First-principles data

Task: estimate the PBEsol ΔSCF on HSE06 geometries result for a Ga atom (bonded to 4 N at 1.85 to 1.98 Å; 3.1 Å from the defect's centre; 4.2 Å into the GaN from the interface at the N face (000-1) of GaN) at a Ga vacancy (charge -2; spin moment 1 μB; 4.2 Å into the GaN from the interface at the N face (000-1) of GaN) in a stack of Al$_{2}$O$_{3}$ film on the GaN(0001) substrate (remark: atoms' shifts narrowly missed their lab check; one small model of the interface; the glass has partly ordered).
Answer: initial-state (IS) core-level shift ΔE$_{IS}$ of Ga 2p, with the mean binding energy inside the defect-free GaN taken as zero -0.95 eV and screening contribution to the Ga 2p core-level shift, referenced to the average inside the GaN without the defect -0.08 eV